First-principles data

r²SCAN+rVV10 predicts that a free-standing HfO2 slab (parent phase: tetragonal P42/nmc, orientation: (100), cation layers: 8) (+1.5% biaxially strained bare slab, indexed to a 3.6 × 3.6 × 5.2 Å cell) (remark: not checked against measurements) has an energy of the equally strained crystal that it was cut from relative to the bulk monoclinic (P21/c) phase without strain of 141.7 meV per cation.

r²SCAN+rVV10 gives a free-standing cubic (P-43m) ZrO2(111) slab with 5 cation layers (at -3% biaxial strain, bare, held to its symmetry) (remark: not checked against measurements) an energy of the equally strained crystal that it was cut from relative to the bulk monoclinic (P21/c) phase without strain of 138.9 meV per cation.